Simulation summary

[PBEsol + spin-orbit coupling] Pt7Sb (space group Fm-3m, #225): dimensionless electron–phonon coupling (EPC) strength λ = 0.46, share of the total EPC constant due to the three lowest-frequency phonon branches = 31 %, superconducting critical temperature Tc = 0.44 K, superconducting Tc from anisotropic theory = 0.50 K, superconducting transition temperature from the McMillan formula = 0.52 K, critical temperature Tc estimated with the Allen–Dynes equation = 0.53 K
[r²SCAN and r²SCAN+rVV10] diselenium pentoxide (space group P2_1/c, #14): optical permittivity ε_opt = 3.40, ε_ion = 6.18, RI = 1.84, birefringence = 0.338, sub-gap reflectivity R = 0.088, electronic dipole polarizability = 11.3 Å³ per formula unit
[r²SCAN] YSiBO5 (space group P3_1, #144), T = 300 K: lattice thermal conductivity (kL) = 3.7 W/m·K, lattice thermal conductivity κ_pure of isotopically pure material = 3.7 W/m·K, lattice thermal conductivity including grain-boundary scattering (100 nm grains) = 2.9 W/m·K, lattice thermal diffusivity = 1.5 mm²/s, CV/V = 2.41 MJ/(m³ K), heat-capacity-weighted relative anharmonic linewidth (% of phonon frequency) = 1.8
[r²SCAN] Rb2CaH4 (space group I4/mmm, #139): optical permittivity ε_opt = 2.79, ε_ion = 5.67, RI = 1.67, birefringence = 0.010, sub-gap reflectivity R = 0.063, electronic dipole polarizability = 13.2 Å³ per formula unit
[r²SCAN+U] double perovskite Sr2FeIrO6 (space group C2/m, #12) (remark: has imaginary modes): largest imaginary phonon frequency = -30 cm⁻¹
[r²SCAN] Al2GeO5 (space group Cmcm, #63), T = 600 K: force from third-order IFCs as % of that from second-order IFCs at classical thermal displacements = 16, four-phonon share of heat-carrying phonon scattering in per cent = 16, wave-like tunneling share of κL in percent = 24
[r²SCAN and r²SCAN+rVV10] W2SeS3 (space group Pm, #6) (remark: signs depend on the cell's orientation): r33 (ionic) = -0.19 pm/V, r21 (ionic) = 0.07 pm/V, r62 (ionic) = 0.07 pm/V, r11 (ionic) = -0.06 pm/V, r42 (ionic) = -0.02 pm/V, r51 (ionic) = -0.01 pm/V
[HSE06 + spin-orbit coupling] NaPTeO5 (space group P-1, #2), electron transport: absolute Seebeck coefficient S(T = 600 K) at doping level N = 1e+18 cm⁻³ = -684 μV/K, absolute Seebeck coefficient S(T = 600 K) at doping level N = 1e+19 cm⁻³ = -486 μV/K, absolute Seebeck coefficient S(T = 600 K) at doping level N = 1e+20 cm⁻³ = -290 μV/K, absolute Seebeck coefficient S(T = 600 K) at doping level N = 1e+21 cm⁻³ = -112 μV/K
[r²SCAN] tetragonal PdO (space group P42/mmc), at 300 K: lattice thermal conductivity along the a axis = 84 W/m·K, κL,b = 84 W/m·K, κL along c = 81 W/m·K
[r²SCAN] double perovskite strontium aluminum tantalate (space group Fm-3m, #225): directionally averaged linear thermal expansion coefficient αL at 100 K = 3.6 10⁻⁶/K, directionally averaged linear thermal expansion coefficient αL at 200 K = 6.1 10⁻⁶/K, directionally averaged linear thermal expansion coefficient αL at 300 K = 7.5 10⁻⁶/K, directionally averaged linear thermal expansion coefficient αL at 400 K = 8.3 10⁻⁶/K, directionally averaged linear thermal expansion coefficient αL at 500 K = 8.7 10⁻⁶/K, directionally averaged linear thermal expansion coefficient αL at 700 K = 9.2 10⁻⁶/K; vs measured: linear thermal expansion coefficient 9 10⁻⁶/K
[r²SCAN] KLiZnO2 (space group C2/m, #12): largest ωLO among the polar modes = 648 cm⁻¹
[r²SCAN] CaBiF6 (space group R-3, #148): mean phonon frequency = 216 cm⁻¹, Debye characteristic temperature from the first moment of the phonon spectrum = 415 K, maximum phonon gap = 73 cm⁻¹, energy of zero-point lattice vibrations = 40.3 meV atom⁻¹, cV(298 K) = 0.488 J/g·K
[r²SCAN] brannerite-type CdV2O6 (space group C2/m): optical permittivity ε_opt = 5.37, ε_ion = 13.9, RI = 2.32, birefringence = 0.329, sub-gap reflectivity R = 0.158, electronic dipole polarizability = 15.2 Å³ per formula unit
[r²SCAN] cadmium(II) oxide (space group P3m1, #156): root-mean-square displacement of Cd along one axis at 298 K = 0.129 Å, root-mean-square displacement of O along one axis at 298 K = 0.127 Å
[r²SCAN] SrMg2CrN4 (space group Pmn2_1, #31) (remark: without LO-TO splitting): top zone-centre optical mode = 897 cm⁻¹
[r²SCAN] BaYCuS3 (space group Cmcm, #63): ⟨ε_static⟩ = 14.1, average polar phonon energy = 31 meV, mean energy of the phonon modes ⟨Eph⟩ = 21 meV